First-principles data

r2SCAN meta-GGA predicts that an extra Cu atom in amorphous TaC (relaxed from the largest voids, mean over sites) (remark: a learned potential made the glass) has a net Bader charge on Cu in the relaxed resting position of 0.14 e, a volume assigned to copper at rest by Bader partitioning of the charge density of 11.9 Å^3, a Cu magnetic moment at the energy minimum of 0.0 Bohr magnetons and a distance from Cu to its nearest neighbor at rest of 2.02 Å.

r²SCAN on r²SCAN+rVV10 geometries predicts that a surface Cu atom (bonded to 9 Cu, and to O of the adsorbate; 0.1 Å above the adsorbate-free surface's top heavy atom; one of 5 alike) beside reacted Ge(OMe)4 (split into C3H9GeO3 (on Cu) and CH3O (on Cu)) on bare Cu(111) (coverage 1.14 per nm²) (remark: other products may be lower) has an initial-state Bader charge of Cu (no core hole) of 0.17 e, a Cu Bader charge (core-hole state, incl. hole charge) of 0.68 e and a range (max − min) of Cu 2p3/2 shifts over like atoms in the initial-state approximation of 0.18 eV.

r2SCAN meta-GGA predicts that copper in place of an titanium atom in amorphous Ti₄₂C₁₇N₄₁ (averaged over sites) (remark: a learned potential made the glass) has a Bader effective charge of Cu, positive for electron loss of 0.62 e, a V_Bader(Cu) of 11.1 Å^3, a magnetic moment of the copper atom, m(Cu) of 0.0 Bohr magnetons and a shortest interatomic distance from Cu of 1.98 Å.

r2SCAN meta-GGA gives copper interstitial in amorphous Ru₄₆W₂₈N₂₆ (relaxed from the largest voids, site-averaged) (remark: a learned potential made the glass) a net Bader charge on Cu in the relaxed resting position of 0.21 e, a volume assigned to copper at rest by Bader partitioning of the charge density of 11.5 Å^3, a Cu magnetic moment at the energy minimum of 0.0 Bohr magnetons and a distance from Cu to its nearest neighbor at rest of 2.08 Å.

r2SCAN meta-GGA gives an interstitial Cu atom in organosilicate glass (SiCOH) with 25% CH₂ bridges (in charge state 0, mean value across supercells) (remark: the glass is a bond-switching model; a saddle is unconfirmed) a Bader charge of Cu at the migration saddle point of 0.27 e, a net spin moment at the migration saddle point of 1 Bohr magnetons, a shortest interatomic distance to Cu at the migration transition state of 1.57 Å and a distortion energy of the amorphous matrix at the saddle point for migration of 1.49 eV.

r2SCAN meta-GGA predicts that copper in place of an tungsten atom in amorphous WN (averaged over sites) (remark: a learned potential made the glass) has a Bader effective charge of Cu, positive for electron loss of 0.52 e, a V_Bader(Cu) of 11.4 Å^3, a magnetic moment of the copper atom, m(Cu) of 0.0 Bohr magnetons and a shortest interatomic distance from Cu of 1.92 Å.

r2SCAN meta-GGA gives Cu on Ta's site at the top of the slip by 1/2[1-11] on (110) in Ta (Im-3m) a Bader charge of Cu at the site nearest the fault plane of -0.84 e, a d_min(Cu–X) at the site nearest the fault plane, X = any neighboring atom of 2.737 Å, a Q_Bader(Cu), far from the fault of -0.79 e, a d_NN(Cu) far from the fault of 2.844 Å and a relaxation volume far from the fault of -5.4 Å^3.

r²SCAN+rVV10 predicts that one Cu atom on free-standing monolayer 1H-WS2 with O in place of one S of the upper face (where it lands from below) has a Bader effective charge of Cu, positive for electron loss of 0.36 e, a Hirshfeld atomic spin moment, Cu of 0.39 Bohr magnetons, a total magnetization of 1 Bohr magnetons, a nearest-neighbour Cu–S distance of 2.25 Å and a nearest-neighbour Cu–W distance of 2.84 Å.

r²SCAN+rVV10 predicts that isolated Cu atom on defective free-standing ML 1H-WSe₂ (one V_Se, upper Se sublayer) (adsorption from the upper side, relaxed) has a Bader effective charge of Cu, positive for electron loss of 0.00 e, a Hirshfeld atomic spin moment, Cu of 0.13 Bohr magnetons, a total magnetization of 1 Bohr magnetons and a nearest-neighbour Cu–W distance of 2.56 Å.

r2SCAN meta-GGA gives copper diffusing by the vacancy mechanism in Nb₄N₃ (I4/mmm) (on the Nb sublattice, in a pair with one Nb vacancy) a QTAIM (Bader) net atomic charge of Cu at the saddle point of 0.12 e, a transition-state copper magnetic moment of 0.0 Bohr magnetons, a saddle-point relaxation volume of -2.3 Å^3, a d_min(Cu-N) at the TS of 2.28 Å and a d_min(Cu-Nb) at the TS of 2.66 Å.

r2SCAN meta-GGA gives copper interstitial in amorphous Cu₅₀Ta₅₀ (relaxed from the largest voids, site-averaged) (remark: a learned potential made the glass) a Bader effective charge of Cu at the easiest hop's saddle, positive for electron loss of -0.49 e, a V_B(Cu) at the TS of the lowest-E_a hop of 13.2 Å^3, a magnetic moment of Cu at the saddle point of the lowest-barrier hop of 0.0 Bohr magnetons and a nearest-neighbor distance of Cu at the saddle point of the lowest-barrier hop of 2.29 Å.

r2SCAN meta-GGA predicts that copper interstitial in amorphous MgAl₂O₄ (total cell charge +1, mean over cells of the lowest-energy site) (remark: a learned potential made the glass) has a Bader effective charge of Cu, positive for electron loss of 0.63 e and a total magnetization of 0 Bohr magnetons.